Computed values

Compound, Space group, System, Method, Remark, net magnetization [μ_B/atom]
O3-potassium chromium disulfide, -, -, DFT-PBEsol, -, 0.75
Co2Ni2Cu, R-3m, -, DFT-PBEsol, -, 0.88
scandium mononitride, -, "film, in (110) orientation,, about 10 Å thick, with Ti for the outermost Sc", DFT-PBEsol, -, 0.09
nickel(II) orthosilicate, Fd-3m, -, PBE+U, doubtful, 0.57
CrWSr2O6, P4/mmm, -, DFT (LDA), -, 0.22
AlFe6AsN2, I-42m, -, DFT (r2SCAN), -, 1.18
NbVO4, P-421m, "(100)-oriented surface, 7.0 Å film", DFT (LDA), -, 0.21
CoMnV2, P4/mmm, -, rev-vdW-DF2, -, 0.40
MnPdGe, -, "(10-10) film, about 10 Å thick", DFT (LDA), -, 1.14
VTiO4, I-4m2, "(100)-oriented surface, 3.8 Å film", DFT-PBEsol, -, 0.14
Ru3Cu, Pm-3m, "(111)-oriented surface, 8.6 Å film", vdW-DF-cx, -, 0.20
Al2RhCo, P4/mmm, "(110)-oriented surface, 8.3 Å film", optB88-vdW, -, 0.05
Ni2Co2Fe, -, "film, in (100) orientation,, about 11 Å thick (on the ordered crystal's own axes), with Cu for the outermost Co", DFT-PBEsol, -, 1.21
gadolinium oxyselenide, P-3m1, "(11-20)-oriented surface, 3.9 Å film", DFT-PBEsol, -, 2.80
Ni2CuI6, C2/m, "two-dimensional (2D) nanosheet, 2 layers", PBE+D3(BJ), not the ground state, 0.39
2H-vanadium disulfide, P63/mmc, -, rev-vdW-DF2, -, 0.24
iron palladium, R-3m, "(11-20)-oriented surface, 8.0 Å film", DFT-PBEsol, -, 1.66
Ru3Fe, Pm-3m, -, DFT-PBEsol, doubtful, 0.23
FePt, -, "(110) film, about 8 Å thick, with Ni for the outermost Fe", DFT-PBEsol, -, 1.12
MoFeSi2, P21, "(001)-oriented surface, 9.4 Å film", DFT-PBEsol, -, 0.34
manganese distannide, I4/mcm, "(101)-oriented surface, 6.2 Å film", DFT-PBEsol, -, 0.82
RuCoPtNi, P4mm, "(110) surface, 5.6 Å film", DFT (r2SCAN), doubtful, 1.02
ordered NiGaS2Br1.5Cl0.5, -, two-dimensional (2D) nanosheet, DFT-PBEsol, -, 0.01
CoCrS2Br2, -, two-dimensional (2D) nanosheet, DFT-PBEsol, -, 0.50
Co2FeAl, Fm-3m, "(110) surface, 8.0 Å film", DFT-PBEsol, -, 1.19
FePd2Co3Ni3, P31m, -, DFT-PBE, -, 1.16
titanium aluminide, -, "film, in (110) orientation,, about 8 Å thick ({100} on the underlying cubic axes), with Pt for the outermost Al", DFT (r2SCAN), -, 0.35
Rb2KCrF6, Fm-3m, -, DFT (r2SCAN), -, 0.30
AgCo2Ir, Pmmm, -, DFT-PBEsol, doubtful, 0.92
dimanganese antimonide, P4/nmm, "(100)-oriented surface, 7.7 Å film", DFT-PBE, not the ground state, 1.87
Mn2ZnAl, P4/mmm, "(110) surface, 7.7 Å film", DFT-PBE, -, 1.34
Cu2Co, C2/m, "(100)-oriented surface, 6.1 Å film", DFT-PBE, -, 0.50